1. ScPdIn₅ (space group P4/mmm, no. 123), Zr-on-Sc substitution, 1/4 substitution: HSE06 hybrid DFT N(E) within ~0.4 eV of EF 0.337 states/eV per atom